DFT results

| Compound | Case | Method | Remark | Result |
|---|---|---|---|---|
| reaction Rh(cod)(Cp)* → Rh(cyclo[CCHCHCHCH])(cod)* + H* on Rh(111) precovered with 7.6 O per nm² | 1.57 nm² cell, cod: 1,5-cyclooctadiene | harmonic transition-state theory on r²SCAN+rVV10//rev-vdW-DF2 | the same calculation in rev-vdW-DF2 missed its lab check on clean surfaces' barriers; the layer has a lower arrangement that the search missed; the layer rearranges into a higher form than its reference, and a lower one may exist; the search may have missed a lower arrangement of the layer; any barrier to entering the layer is left out; the slab's lower magnetic state isn't used; may be too fast, as any rise to the separated fragments isn't counted | log10 of the reactive uptake coefficient at 300 °C, excluding site blocking by the layer 0.0 |
| reaction Mo(CH2CHCH2)Cp(CO)2* → Mo(CH2CHCH2)(CO)2* + (Cp)* on Mo(110) precovered with 9.1 NH per nm² | periodic surface cell of 1.75 square nanometres | harmonic transition-state theory on RPBE//rev-vdW-DF2 | the layer has a lower arrangement that the search missed; the layer rearranges into a higher form than its reference, and a lower one may exist; a lower path may have been missed; may be too fast, as any rise to the separated fragments isn't counted; DFT didn't follow the whole path | log10 of the reactive uptake coefficient at 300 °C, excluding site blocking by the layer -33.3 |
| N2H4(ad) → 2 NH2(ad) on Ru(0001) (C2H5 precoverage: 5.9 nm⁻²) | periodic surface cell of 1.02 square nanometres | harmonic transition-state theory on r²SCAN+rVV10//rev-vdW-DF2 | the same calculation in rev-vdW-DF2 missed its lab check on clean surfaces' barriers; any barrier to entering the layer is left out | log10 of the reactive uptake coefficient at 300 °C, excluding site blocking by the layer -2.1 |
| SiH4* dissociation into SiH3* and H* on the Si-terminated (112) surface of tetragonal WSi2 with 16.9 preadsorbed F atoms per nm² | periodic surface cell of 1.24 square nanometres | harmonic transition-state theory on r²SCAN+rVV10//rev-vdW-DF2 | the same calculation in rev-vdW-DF2 missed its lab check on clean surfaces' barriers; the layer has a lower arrangement that the search missed; the surface itself rearranges; the layer rearranges into a higher form than its reference, and a lower one may exist; may include a further rebuilding of the surface | log10 of the reactive uptake coefficient at 300 °C, excluding site blocking by the layer -16.3 |
| the reaction Ti(N(CH3)2)2Cl2* → Ti(CH3NCH2)(N(CH3)2)Cl2* + H* on Si-terminated C54-TiSi2(111) precovered with 17.6 Ti per nm² | 1.36 nm² cell | harmonic transition-state theory on optB88-vdW//rev-vdW-DF2 | the same calculation in rev-vdW-DF2 missed its lab check on clean surfaces' barriers; may be too fast, as any rise to the separated fragments isn't counted | log10 of the fraction of gas-phase collisions with the surface that lead to reaction at 300 °C 0.0 |
| the reaction Ir(CH2CHCH2)(CO)3* → Ir(CO)3* + CH2CHCH2* on Ir(111) precovered with 3.1 CH2CHCH2 per nm² | 1.61 nm² cell | harmonic transition-state theory on rev-vdW-DF2 | this method missed its lab check on clean surfaces' barriers; the barrier may be far too high, as the path may not begin at the reactant's lowest pose; may be too fast, as any rise to the separated fragments isn't counted | log10 of the reactive uptake coefficient at 300 °C, excluding site blocking by the layer 0.0 |
| reaction AlH3(N(CH3)3)* → AlH3* + N(CH3)3* on Al-terminated Al3Ta(110) precovered with 17.9 Ta per nm² | periodic surface cell of 1.4 square nanometres | harmonic transition-state theory on optB88-vdW//rev-vdW-DF2 | the same calculation in rev-vdW-DF2 missed its lab check on clean surfaces' barriers; may be too fast, as any rise to the separated fragments isn't counted; further bonds break past the saddle | log10 of the fraction of gas-phase collisions with the surface that lead to reaction at 300 °C 0.0 |
| SiH2Cl2(ads) → SiHCl2(ads) + H(ads) on Mo3Si(110) (Si termination, F precoverage 14.8 nm⁻²) | periodic surface cell of 1.35 square nanometres | harmonic transition-state theory on r²SCAN+rVV10//rev-vdW-DF2 | the same calculation in rev-vdW-DF2 missed its lab check on clean surfaces' barriers; the layer has a lower arrangement that the search missed; the surface itself rearranges; counts from the reactant's rearranged layer; may include a further rebuilding of the surface | log10 of the reactive uptake coefficient at 300 °C, excluding site blocking by the layer -12.9 |
| Al(Me-amd)(CH3)2* → Al(Me-amd)(CH3)* + CH3* on the Al/Sc-terminated Al3Sc(111) surface | Me-amd: N,N'-dimethylacetamidinate | harmonic transition-state theory on optB88-vdW//rev-vdW-DF2 | the same calculation in rev-vdW-DF2 missed its lab check on barriers | log10 of the fraction of gas-phase collisions with the surface that lead to reaction at 300 °C -0.3 |
| reaction Co(acac)3* → Co(CH3C(O)CHC(CH2)O)(acac)2* + H* on Co/Si-terminated CoSi(100) precovered with 2.6 CH3 per nm² | 1.56 nm² cell, acac: acetylacetonate | harmonic transition-state theory on optB88-vdW//rev-vdW-DF2 | the same calculation in rev-vdW-DF2 missed its lab check on clean surfaces' barriers; any barrier to entering the layer is left out; may be too fast, as any rise to the separated fragments isn't counted | log10 of the reactive uptake coefficient at 300 °C, excluding site blocking by the layer 0.0 |
| reaction AlH(CH3)2* → Al(CH3)2* + H* on Al-terminated Al3Ti(110) precovered with 3.6 N(CH3)2 per nm² | periodic surface cell of 1.4 square nanometres | harmonic transition-state theory on r²SCAN+rVV10//rev-vdW-DF2 | the same calculation in rev-vdW-DF2 missed its lab check on clean surfaces' barriers; the layer rearranges into a higher form than its reference, and a lower one may exist; any barrier to entering the layer is left out; only an estimate, as no saddle converged | log10 of the reactive uptake coefficient at 300 °C, excluding site blocking by the layer 0.0 |
| decomposition of SiHCl3* to SiCl3* + H* on Ni/Si-terminated NiSi(111) preloaded with 1.9 (EtCp)/nm² | periodic surface cell of 1.54 square nanometres | harmonic transition-state theory on optB88-vdW//rev-vdW-DF2 | the same calculation in rev-vdW-DF2 missed its lab check on clean surfaces' barriers; any barrier to entering the layer is left out; the saddle is mainly another motion than the bond's breaking; may be too fast, as any rise to the separated fragments isn't counted | log10 of the reactive uptake coefficient at 300 °C, excluding site blocking by the layer -1.2 |
| reaction Mo((CH3)3CN)2(N(CH3)2)2* → Mo(CH3C(CH2)(CH3)N)((CH3)3CN)(N(CH3)2)2* + H* on Si-terminated tetragonal MoSi2(112) precovered with 19.4 Mo per nm² | periodic surface cell of 1.65 square nanometres | harmonic transition-state theory on rev-vdW-DF2 | this method missed its lab check on clean surfaces' barriers; may be too fast, as any rise to the separated fragments isn't counted | log10 of the fraction of gas-phase collisions with the surface that lead to reaction at 300 °C 0.0 |
| H elimination from adsorbed Si2H6 to adsorbed SiH3SiH2 on Si-terminated PtSi(011) (lattice axes b < a < c) carrying 5.1 F/nm² | periodic surface cell of 1.58 square nanometres | harmonic transition-state theory on optB88-vdW//rev-vdW-DF2 | the same calculation in rev-vdW-DF2 missed its lab check on clean surfaces' barriers; any barrier to entering the layer is left out | log10 of the reactive uptake coefficient at 300 °C, excluding site blocking by the layer -3.3 |
| the reaction Si3H8* → SiH3SiH2SiH2* + H* on Si-terminated NiSi2(111) precovered with 5.2 CH2CHCH2 per nm² | 1.15 nm² cell | harmonic transition-state theory on rev-vdW-DF2 | this method missed its lab check on clean surfaces' barriers; the layer has a lower arrangement that the search missed; the surface itself rearranges; the search may have missed a lower arrangement of the layer; the barrier may be too low, as DFT didn't follow the whole path | log10 of the reactive uptake coefficient at 300 °C, excluding site blocking by the layer -16.6 |
| CH3C(CH2)CH3* → CH3C(CH2)CH2* + H* on θ-CuAl2(101) (Al/Cu-terminated) | - | harmonic transition-state theory on RPBE//rev-vdW-DF2 | - | log10 of the fraction of gas-phase collisions with the surface that lead to reaction at 300 °C -10.8 |